1. isolated W adatom on the bare InP(110) surface: DFT-PBEsol (remark: the same calculation in r2SCAN+rVV10 missed its lab check on metal adatoms; the adatom is metastable, as it's lower once it enters or rearranges the surface; it lies within the top layers, so is no ordinary adatom) adatom adsorption energy, E_ads = E(slab+atom) − E(slab) − E(atom) -5.275 eV